First-principles data

Task: estimate the DFT (r2SCAN) result for SrPbRu2O6 in #44.
Answer: electronic DOS in a window of about ±0.2 eV centered on the Fermi energy 0.292 states/eV per atom, spin polarization ratio near the Fermi energy -94.11 % and largest atomic spin magnetic moment 1.439 μ_B

Q: What does DFT (PBEsol) give for La2NiP2Se in #187?
A: The ΔEf is -0.71 eV/atom.